- B substituting for Si in plane 5 (site 1, 4 Si neighbors) at the a-Ti0.50Si0.50/Si interface, sample 1: r2SCAN excess volume introduced by the dopant -12.1 Å^3, energy change remaining after removal of the dopant 0.00069 eV, residual volume change after dopant removal (absolute value) 0.10 Å^3
- sample 14 of the junction between amorphous Ti0.50(Si,Ge)0.50 and the underlying Si0.5Ge0.5 with one Sb atom in an interstice of the film (site 1, coordination shell of 1 Ti, 4 Ge and 5 Si): r2SCAN excess volume introduced by the dopant 36.3 Å^3, energy change remaining after removal of the dopant 0.00015 eV, residual volume change after dopant removal (absolute value) 0.072 Å^3